DFT results

1. Ba3CaSe4 (P-3m1): PBE mean atomic volume 34.5 Å^3/atom
2. LaTaO3(TeO3) (C2/m), no spin: PBE D$_{calc}$ 7.17 g cm⁻³, cohesive energy 6.18 eV per atom
3. Li$_{7}$NiN$_{2}$ (R-3m): r2SCAN D$_{calc}$ 1.63 g cm⁻³, decomposition energy (negative if stable) 39 meV atom⁻¹, cohesive energy 2.84 eV per atom, DOS(E$_{F}$) 0.25 per eV per atom
4. TiCuSiAs (P4/nmm): r2SCAN+rVV10 magnetic moment 0.00 Bohr magnetons per atom